DFT results

formula; system; method; remark; result
hydroxylated (101) face of α-cristobalite (SiO2) bearing 4.9 Q³ silanols per nm²; etch step (*O)3Si(NH2) + HF(g) + H2O(g) → (*O)2SiF(NH2) + *OH + H2O(g) (HF breaking the Si-O back bond, with H2O as the proton's relay), 1.63 nm² slab model; HSE06-D3(BJ)//r2SCAN+rVV10 with a CCSD(T) cluster correction; not checked against measurements; "co-adsorption energy of both molecules before reaction (negative if bound) -1.17 eV; reaction energy (from the separated reactants to the separated products) 0.33 eV; reaction energy (from the separated reactants to the adsorbed products, before desorption) -0.15 eV"
Si(110) with a monolayer of H (one on each outermost Si atom); etch step (*Si)(*SiH)2SiH + HF(g) + H2O(g) → (*Si)(*SiH)2SiF + H2(g) + H2O(g) (HF replacing H, with H2O as the proton's relay), 1.25 nm² slab model; rev-vdW-DF2//r2SCAN+rVV10; not checked against measurements; "co-adsorption energy of both molecules before reaction (negative if bound) -0.65 eV; reaction energy (from the separated reactants to the separated products) -0.98 eV; reaction energy (from the separated reactants to the adsorbed products, before desorption) -1.26 eV; desorption energy of both gaseous products 0.28 eV"